Simulation summary

Compound & System & Theory & Remark & Spin-up minus spin-down s-electron count in the atomic PAW sphere [electrons] & Spin-up minus spin-down p occupancy of the atom's PAW sphere [electrons] & d contribution to the atomic spin moment inside the PAW sphere [electrons] \\
\hline
amorphous InGaZnO4 & In atom (neighbours O at 2.13, 2.13, 2.18, 2.20, 2.23 and 2.37 Å; nearest metal Ga at 2.99 Å; 4.37 Å from the defect) at interstitial H (charge 0; as H on metal; nearest metals Zn at 1.7 Å, In at 2.2 Å, Ga at 2.7 Å, Ga at 3.1 Å and Ga at 3.2 Å) & LAK on r2SCAN geometries & a learned potential made the glass; the structure isn't a minimum in HSE06; this form is never the stable one in HSE06 & -0.001 & -0.001 & 0.000 \\